{"formula": "magnesium gallium aluminum oxide (MgGaAlO4)", "sg": "Imma, #74", "xc": "r²SCAN", "Ga 4s orbital occupancy per atom": 0.5, "occupied Ga 4s band centre relative to the VBM [eV]": -5.60, "Ga 4p orbital occupancy per atom": 0.8, "occupied Ga 4p band centre relative to the VBM [eV]": -3.47, "Al 3p orbital occupancy per atom": 0.7, "occupied Al 3p band centre relative to the VBM [eV]": -3.50}
{"formula": "C14H16CuF6N8O6S2", "sg": "P-1", "xc": "r²SCAN+rVV10", "magnetic moment at the Cu site [μB]": 0.68}
{"formula": "K4Ce3PmS8", "sg": "R-3m", "xc": "r²SCAN+rVV10", "net magnetisation (Pm-4f moments not included) [μB per formula unit]": 3, "magnetic polarization J without the 4f moments of promethium [T]": 0.079}
{"formula": "YAgS2", "sg": "I41md", "xc": "r²SCAN", "average volume per atom [Å³ per atom]": 22}
{"formula": "K2ThPuTe4", "sg": "P2/m", "xc": "r²SCAN+rVV10", "D(EF) with spin-orbit interaction [per eV per atom]": 0.66}
{"formula": "Na2HPO4", "sg": "P21/c", "xc": "GW (G0W0@r²SCAN)", "calculated bandgap energy [eV]": 8.8}
{"formula": "KCmTe4", "sg": "P4/nbm, #125", "xc": "r²SCAN+rVV10", "effective mass of electrons [m₀]": 0.74}
{"formula": "La2CoCrO6", "sg": "P21/c", "xc": "r²SCAN+U", "formation energy per atom [eV atom⁻¹]": -2.9}
{"formula": "Mg2Rh3Sn", "sg": "P-3m1", "xc": "r²SCAN", "ρλ figure of merit along the worst transport axis [×10⁻¹⁶ Ω m²]": 25.0}
{"formula": "C26H22Ag2F14O4S2", "sg": "P-1, #2", "xc": "r²SCAN+rVV10", "nearest-neighbour bond length d(H–C) [Å]": 1.08, "nearest-neighbour bond length d(C–O) [Å]": 1.24, "nearest-neighbour bond length d(C–F) [Å]": 1.33, "dNN(C–C) [Å]": 1.39, "nearest-neighbour bond length d(C–S) [Å]": 1.78, "nearest-neighbour bond length d(Ag–O) [Å]": 2.27}
{"formula": "Ti-Nb-Zn compound TiNbZn6", "sg": "P4/mmm, #123", "xc": "r²SCAN", "plasma frequency ωp [eV]": 2.75, "Fermi-surface rms average of vF [×10⁵ m/s]": 3.25, "interconnect figure of merit ρλ [×10⁻¹⁶ Ω m²]": 23.1, "minimum plasma frequency [eV]": 2.73, "maximum plasma frequency [eV]": 2.80, "ρ × λ (best axis) [×10⁻¹⁶ Ω m²]": 22.8}
{"formula": "barium gold arsenide (BaAu2As2)", "sg": "C2/m, #12", "xc": "r²SCAN", "imaginary dielectric function ε2 (interband only) at 0.5 eV": 58, "imaginary dielectric function ε2 (interband only) at 0.75 eV": 31, "imaginary dielectric function ε2 (interband only) at 1 eV": 14, "imaginary dielectric function ε2 (interband only) at 1.25 eV": 11, "imaginary dielectric function ε2 (interband only) at 1.5 eV": 7.7, "imaginary dielectric function ε2 (interband only) at 2 eV": 9.9}